Calculated properties

When SrPtO3 (Imma) (+1% equibiaxial strain in (100)) is calculated with MACE-MPA-0 (machine-learned potential), the lowest zone-center optical phonon frequency (negative if imaginary) is 54.49 cm^-1.
When CS2 (Cmce) (external pressure of 3 GPa) is calculated with rev-vdW-DF2, the lowest zone-center optical phonon frequency (negative if imaginary) is 68.63 cm^-1.
When HfZrCN (Pmm2) is calculated with GGA-PBEsol, the lowest zone-center optical phonon frequency (negative if imaginary) is 139.0 cm^-1, the electron-phonon coupling constant λ is 0.742 and the electron mean free path at 300 K is 4.447 nm.
When TaIrSi (F-43m) is calculated with r²SCAN, the lowest zone-center optical phonon frequency (negative if imaginary) is 201.2 cm^-1, the lattice thermal conductivity (κxx + κyy + κzz)/3 at 300 K is 50.56 W/(m·K) and the isotopically pure lattice thermal conductivity κ_pure at 300 K, averaged over x, y and z is 51.09 W/(m·K).
When CaPtAgGe2 (I-4m2) is calculated with GGA-PBEsol, the lowest zone-center optical phonon frequency (negative if imaginary) is 41.12 cm^-1.
When MgCdSSe (P63mc) is calculated with PET-OMat-S (machine-learned potential), the lowest zone-center optical phonon frequency (negative if imaginary) is 30.53 cm^-1.
When B1 InN (-3% [110] uniaxial strain) is calculated with r²SCAN, the lowest zone-center optical phonon frequency (negative if imaginary) is 224.3 cm^-1.
We ran r²SCAN on Nb3Ni2 (I4/mmm) (fixed Nb3Pd2 cell) and found that its lowest zone-center optical phonon frequency (negative if imaginary) is 83.78 cm^-1.
We ran MACE-MPA-0 (machine-learned potential) on ordered ZnS0.5Se0.25Te0.25 (I-42m) and found that its lowest zone-center optical phonon frequency (negative if imaginary) is 68.41 cm^-1.
When uzonite (As4S5) (external pressure of 1 GPa) is calculated with rVV10, the lowest zone-center optical phonon frequency (negative if imaginary) is 31.82 cm^-1.
We ran HSE on ordered Rb2Te0.5Se0.5S2 (Cm) (fixed Cs4TeSeS4 cell) and found that its lowest zone-center optical phonon frequency (negative if imaginary) is 22.08 cm^-1.
We ran GGA-PBEsol on SrMgLaIn (P4mm) and found that its lowest zone-center optical phonon frequency (negative if imaginary) is 78.12 cm^-1.
When TaCr2Mn (F-43m) (+2.4% equibiaxial strain in (111)) is calculated with PET-OMat-S (machine-learned potential), the lowest zone-center optical phonon frequency (negative if imaginary) is 208.8 cm^-1.
When GaAlP2 (R3m) (+1.5% biaxial strain in the (0001) plane) is calculated with GFN1-xTB (tight binding), the lowest zone-center optical phonon frequency (negative if imaginary) is 82.58 cm^-1.
We ran GGA-PBEsol on Zn2SnSe4 (I-4) (external pressure of 3 GPa) and found that its lowest zone-center optical phonon frequency (negative if imaginary) is 66.03 cm^-1.
We ran MACE-MPA-0 (machine-learned potential) on ordered HgS0.6Se0.2Te0.2 (R3m) and found that its lowest zone-center optical phonon frequency (negative if imaginary) is 18.25 cm^-1.
We ran HSE on CsLiGeF6 (P312) (+3% equibiaxial strain in (0001)) and found that its lowest zone-center optical phonon frequency (negative if imaginary) is 40.59 cm^-1.
We ran HSE on NbRh (P4/mmm) (+0.8% biaxial strain in the (100) plane) and found that its lowest zone-center optical phonon frequency (negative if imaginary) is 152.7 cm^-1.
We ran r²SCAN on TiNiGe (Pnma) (-2% [010] uniaxial strain) and found that its lowest zone-center optical phonon frequency (negative if imaginary) is 114.4 cm^-1.
We ran GGA-PBEsol on tetragonal SrCuO2 (+0.8% equibiaxial strain in (001)) and found that its lowest zone-center optical phonon frequency (negative if imaginary) is 145.0 cm^-1.
We ran r²SCAN on Ga4P3Sb (P3m1) and found that its lowest zone-center optical phonon frequency (negative if imaginary) is 46.38 cm^-1.
We ran r²SCAN on stannite Ag2ZnSiSe4 and found that its lowest zone-center optical phonon frequency (negative if imaginary) is 38.72 cm^-1.
When Ti3Ga2 (R-3m) is calculated with GGA-PBEsol, the lowest zone-center optical phonon frequency (negative if imaginary) is 126.8 cm^-1.
When Ga3SbN3As (P3m1) is calculated with r²SCAN, the lowest zone-center optical phonon frequency (negative if imaginary) is 43.49 cm^-1.
When ordered In0.2Al0.8P0.6As0.4 (I-4m2) is calculated with HSE, the lowest zone-center optical phonon frequency (negative if imaginary) is 59.99 cm^-1.
When wurtzite-stannite Cu2CdSiSe4 is calculated with HSE, the lowest zone-center optical phonon frequency (negative if imaginary) is 43.39 cm^-1.
We ran GGA-PBEsol on CsBeP (P4/nmm) and found that its lowest zone-center optical phonon frequency (negative if imaginary) is 56.35 cm^-1.
We ran r²SCAN on TiPtNiZn (I-4m2) and found that its lowest zone-center optical phonon frequency (negative if imaginary) is 138.0 cm^-1.
When Mo2Pb3Sb (Fmm2) is calculated with HSE, the lowest zone-center optical phonon frequency (negative if imaginary) is 72.12 cm^-1.
When Nb2AlSiGe (Imm2) is calculated with GGA-PBEsol, the lowest zone-center optical phonon frequency (negative if imaginary) is 87.38 cm^-1.
When CaFe2Si2 (I4/mmm) (-1% [100] uniaxial strain) is calculated with HSE (remark: doubtful), the lowest zone-center optical phonon frequency (negative if imaginary) is 141.8 cm^-1.
When Ge6S2SeTe3 (C2/m) is calculated with PET-MAD-S 1.6 (machine-learned potential), the lowest zone-center optical phonon frequency (negative if imaginary) is -134.4 cm^-1.